DFT results

Sr-site-substituted SrTiO$_3$ in the perovskite structure (3 Ba per 4 f.u.) (lowest arrangement found, (001) film clamped to the lattice of SrMoO3, space group Pm) was studied in r2SCAN+rVV10 (remark: not checked against measurements; for one orientation of the dopants), where its average Ba–ligand bond length equals 2.815 Å, its length of the shortest bond to any barium atom equals 2.748 Å, its effective coordination number (ECN) of barium equals 11.9, its max. Ba displacement from ideal site equals 0.09 Å, its average Sr–ligand bond length equals 2.779 Å and its length of the shortest bond to any strontium atom equals 2.688 Å.